Calculated properties

[GFN1-xTB (tight binding)] monoclinic B4N2AsP in Pm, No. 6, at 4.5 GPa (remark: without LO-TO splitting): top zone-centre optical mode = 993 cm^-1
[PBEsol] monoclinic InGaAs2 in Cm, No. 8, +1.5% biaxial strain in the (001) plane, other dimensions held: total energy per atom referenced to zero strain = 4.820 meV atom⁻¹, average in-plane stress (tensile positive) = 1.964 GPa